With rev-vdW-DF2, we obtain for Sn2Cd2SSe3 [Pm] a mean distance from the Cd site to its 3 nearest neighbours of 2.838 Å. With rev-vdW-DF2, we obtain for SnCdSSe [Pm] a mean distance from the Cd site to its 3 nearest neighbours of 2.744 Å.